First-principles data

| Compound | System | Method | Result |
|---|---|---|---|
| the second intermediate in the aqueous cleavage of the Si-Ge bond of Si(GeH3)(OH)2-GeH3 (a cluster model of SiGe) by HF2⁻ | 6 further explicit waters, etchant at 1 mol/L, associative path; at this point: with the bond broken and a new group on the center | ωB97M-V/SMD//B3LYP-D4 | intrinsic atomic orbital charge on the central Si 1.60 e; intrinsic atomic orbital charge on the leaving Ge -0.35 e; Si-F Wiberg bond order (new bond) 0.61 |
| the second intermediate in the aqueous cleavage of the Si-Si bond of SiH3-SiH3 (a cluster model of silicon) by water | 4 further explicit waters, in pure water, associative path; at this point: with the bond broken and a new group on the center | ωB97M-V/SMD//B3LYP-D4 | intrinsic atomic orbital charge on the central Si 1.01 e; intrinsic atomic orbital charge on the leaving Si -0.16 e; Si-O Wiberg bond order (new bond) 0.73 |